First-principles data

crystal	symmetry	system	functional	surface energy γ [J/m2]
Mn3Fe9Rh	P1	(04-1) surface	r2SCAN	2.3
Sc4V23Ge24Sb	C2	(11-1) surface	r2SCAN	1.7